Calculated properties

When Sc2CoIn [P4/mmm] is calculated with PET-OMat-S (machine-learned potential), the Hill shear modulus is 45.08 GPa, the E_Hill is 115.0 GPa, the second-order elastic constant C11 is 143.8 GPa, the second-order elastic constant C12 is 53.85 GPa, the second-order elastic constant C13 is 61.82 GPa and the second-order elastic constant C33 is 126.9 GPa.
When trigonal Zr4CSb2P [P-3m1, no. 164] is calculated with PET-OMat-S (machine-learned potential), the Hill shear modulus is 68.04 GPa, the E_Hill is 172.9 GPa, the second-order elastic constant C11 is 185.7 GPa, the second-order elastic constant C12 is 82.20 GPa, the second-order elastic constant C13 is 95.48 GPa and the second-order elastic constant C33 is 221.2 GPa.
We ran MACE-MPA-0 (machine-learned potential) on LaEr2Tl [P4/mmm] and found that its Hill shear modulus is 22.64 GPa, its E_Hill is 58.78 GPa, its second-order elastic constant C11 is 79.51 GPa, its second-order elastic constant C12 is 26.08 GPa, its second-order elastic constant C13 is 40.88 GPa and its second-order elastic constant C33 is 61.79 GPa.
When monoclinic K2ThSnS4 [P2/m, no. 10] is calculated with PET-MAD-S 1.6 (machine-learned potential), the Hill shear modulus is 25.58 GPa, the E_Hill is 62.68 GPa, the Poisson's ratio (Hill) is 0.225, the polycrystalline longitudinal elastic wave velocity vl is 4.181 km s⁻¹, the transverse sound velocity vt of the polycrystalline aggregate is 2.490 km s⁻¹ and the Debye temperature (elastic) is 270.2 K.
When tetragonal Hf3Cu [P4/mmm, no. 123] is calculated with PET-OMat-S (machine-learned potential), the Hill shear modulus is 55.82 GPa, the E_Hill is 144.2 GPa, the second-order elastic constant C11 is 187.2 GPa, the second-order elastic constant C12 is 71.32 GPa, the second-order elastic constant C13 is 88.63 GPa and the second-order elastic constant C33 is 164.7 GPa.
We ran PET-MAD-S 1.6 (machine-learned potential) on hexagonal TaHfInC [P-6m2, no. 187] and found that its Hill shear modulus is 79.69 GPa, its E_Hill is 197.2 GPa, its second-order elastic constant C11 is 230.6 GPa, its second-order elastic constant C12 is 68.90 GPa, its second-order elastic constant C13 is 78.40 GPa and its second-order elastic constant C33 is 213.4 GPa.
We ran DFT (PBEsol) on half-Heusler TaPtGa and found that its Hill shear modulus is 75.57 GPa, its E_Hill is 200.8 GPa, its second-order elastic constant C11 is 262.6 GPa, its second-order elastic constant C12 is 161.5 GPa and its second-order elastic constant C44 is 98.96 GPa.
We ran rev-vdW-DF2 on tetragonal Ga3BN2P2 [P-4m2, no. 115] and found that its Hill shear modulus is 85.04 GPa, its E_Hill is 210.9 GPa, its second-order elastic constant C11 is 269.7 GPa, its second-order elastic constant C12 is 42.10 GPa, its second-order elastic constant C13 is 93.19 GPa and its second-order elastic constant C33 is 220.5 GPa.
We ran PET-OMAD-S (machine-learned potential) on rhombohedral Al7P3As4 [R3m, no. 160] and found that its Hill shear modulus is 38.81 GPa, its E_Hill is 99.09 GPa, its second-order elastic constant C11 is 133.7 GPa, its second-order elastic constant C12 is 48.32 GPa, its second-order elastic constant C13 is 39.57 GPa and its second-order elastic constant C33 is 142.8 GPa.
We ran EAM (force field) on monoclinic TaWMo2 [C2/m, no. 12] and found that its Hill shear modulus is 116.2 GPa, its E_Hill is 303.9 GPa, its Poisson's ratio (Hill) is 0.307, its polycrystalline longitudinal elastic wave velocity vl is 5.415 km s⁻¹, its transverse sound velocity vt of the polycrystalline aggregate is 2.854 km s⁻¹ and its Debye temperature (elastic) is 375.5 K.
We ran DFT (PBEsol) on tetragonal InGa2Al2Sb5 [I-4m2, no. 119] and found that its Hill shear modulus is 27.63 GPa, its E_Hill is 70.12 GPa, its second-order elastic constant C11 is 92.50 GPa, its second-order elastic constant C12 is 21.24 GPa and its second-order elastic constant C13 is 37.85 GPa.
When Ge3N2O3 [Cmcm] is calculated with DFT (r2SCAN), the Hill shear modulus is 85.03 GPa, the E_Hill is 221.3 GPa, the Poisson's ratio (Hill) is 0.301, the polycrystalline longitudinal elastic wave velocity vl is 7.218 km s⁻¹ and the transverse sound velocity vt of the polycrystalline aggregate is 3.851 km s⁻¹.
We ran SevenNet-0 (machine-learned potential) on tetragonal HfCu2Si2 [I4/mmm, no. 139] and found that its Hill shear modulus is 34.79 GPa, its E_Hill is 96.30 GPa, its second-order elastic constant C11 is 161.1 GPa, its second-order elastic constant C12 is 134.8 GPa, its second-order elastic constant C13 is 106.9 GPa and its second-order elastic constant C33 is 228.4 GPa.
When InSbSeTe2 [C2/m] is calculated with PET-MAD-S 1.6+D3(BJ) (machine-learned potential), the Hill shear modulus is 15.80 GPa, the E_Hill is 40.63 GPa and the Poisson's ratio (Hill) is 0.286.
When hexagonal WMoVC3 [P-6, no. 174] is calculated with PET-OMat-S (machine-learned potential), the Hill shear modulus is 208.5 GPa, the E_Hill is 520.0 GPa, the second-order elastic constant C11 is 591.7 GPa, the second-order elastic constant C12 is 183.5 GPa, the second-order elastic constant C13 is 191.5 GPa and the second-order elastic constant C33 is 793.4 GPa.
We ran PET-OMat-S (machine-learned potential) on orthorhombic BaAu2InS4 [I222, no. 23] and found that its Hill shear modulus is 11.99 GPa, its E_Hill is 31.98 GPa, its Poisson's ratio (Hill) is 0.333, its polycrystalline longitudinal elastic wave velocity vl is 2.765 km s⁻¹, its transverse sound velocity vt of the polycrystalline aggregate is 1.383 km s⁻¹ and its Debye temperature (elastic) is 156.7 K.